Simulation summary

HSE06 hybrid DFT predicts that a S dopant on a N site (SN) in hexagonal BN has a nearest-neighbor S-B distance (charge state +1) of 1.79 Å, a displacement of S from the lattice site in charge state +1 of 0.79 Å, a nearest-neighbor S-B distance (charge state 0) of 1.83 Å, a displacement of S from the lattice site in charge state 0 of 1.01 Å, a nearest-neighbor S-B distance (charge state -1) of 1.87 Å and a displacement of S from the lattice site in charge state -1 of 1.20 Å.
r2SCAN meta-GGA predicts that S on N's site in Al7BN8 (Cm) (an ordered alloy, on the 2a site with 1 B + 3 Al neighbours at a mean 1.83 Å) (remark: this charge state isn't settled) has a nearest-neighbor S-B distance (charge state +1) of 2.01 Å, a displacement of S from the lattice site in charge state +1 of 0.06 Å, a nearest-neighbor S-B distance (charge state -1) of 1.98 Å and a displacement of S from the lattice site in charge state -1 of 0.02 Å.